With r2SCAN, we obtain for Ca₃La₂N₄ (space group C2/m) a formation energy per atom of -1.13 eV per atom.

Calculations on LaCeOs₂P₂O₂ (space group P4mm) with r2SCAN yield a magnitude of the O quadrupole coupling constant of 0.524 MHz and a maximum oxygen nuclear quadrupole resonance (NQR) frequency of 0.157 MHz.

With r2SCAN, we obtain for CoPd₂Se₂ (space group Ibam) (remark: metallic, and in good metals electrons carry most of the heat) a B/G of 2.43, a longitudinal sound velocity of 4.35 km s⁻¹, a transverse sound velocity of 2.24 km s⁻¹, an average sound velocity of 2.51 km s⁻¹, a θ_Debye of 297 K and a κ_L,min of 0.77 W/m-K.

With r2SCAN+rVV10, we obtain for Zr₂GeSiTe₂ (space group P4̄m2) a cell volume per atom of 22.6 Å³/atom.

Calculations on C₈H₁₄O₆ (space group P2₁) with r2SCAN+rVV10 yield a m_h* along a of 5.2 mₑ and a hole effective mass along [010] of 6.6 mₑ.

With r2SCAN, we obtain for SrFeCoSi₂ (space group I4̄m2) an average interband dielectric loss factor ε″ over the 800–2500 nm band of 21.

Calculations on ordered Ga₀.₅Al₀.₅Te (space group P6̄m2) with HSE06 yield a calculated VBM–CBM gap of 1.20 eV.

With r2SCAN, we obtain for BaSrPdO3 (space group C2/m) a B_0 of 102 GPa.

With r2SCAN, we obtain for Ca₃Au₂Ge₄ (space group C2/m) a bare Drude plasma energy of 3.39 eV, a lowest bare plasma energy over all polarisations of 2.29 eV, a lowest plasmon energy of 13.09 eV, a fraction of incident sunlight absorbed by an opaque specimen of 52 %, a fraction of daylight transmitted by a 10-nm-thick film of 31 % and a hyperbolic spectral bandwidth Δ(ħω) of 0.00 eV.

Calculations on Mg₂CoPd₉ (space group P4/mmm) with r2SCAN with spin–orbit coupling yield a m_orb(Co) for M ∥ c of 0.080 Bohr magnetons and a m_orb(Co) for M ∥ a of 0.079 Bohr magnetons.

Calculations on Nb2RhIrSn2 (space group Pm) with r2SCAN yield a mean Bader charge on niobium atoms of 1.35 e, a mean Bader charge on rhodium atoms of -1.42 e, a mean Bader charge on iridium atoms of -1.77 e and a mean Bader charge on tin atoms of 0.24 e.

Calculations on Sr₂Pd₆ZnB (space group R3̄m) with r2SCAN yield a magnitude of the Pd quadrupole coupling constant of 123 MHz, a maximum palladium nuclear quadrupole resonance (NQR) frequency of 36.4 MHz, a zinc electric field gradient (V_zz) of -8.10 ×10²¹ V/m², a quadrupole asymmetry parameter for zinc of 0.00, a magnitude of the Zn quadrupole coupling constant of 23.9 MHz and a maximum zinc nuclear quadrupole resonance (NQR) frequency of 7.17 MHz.